When the (0001) surface of Li2MnO2 (space group P-3m1) (20.9 Å film) is calculated with PBE+U, the largest spin moment on one atom is 4.494 μB.

When a Ta(Hf) center in CoHfSi (space group F-43m, cubic) (1 out of 8) is calculated with PBEsol, the largest spin moment on one atom is 0.318 μB.

When Cr2ZnO4 (space group I41/amd, tetragonal) is calculated with PBEsol, the largest spin moment on one atom is 2.698 μB.

We ran PBE on V2MnK2O7 (space group P-421m, tetragonal) and found that its largest spin moment on one atom is 4.634 μB.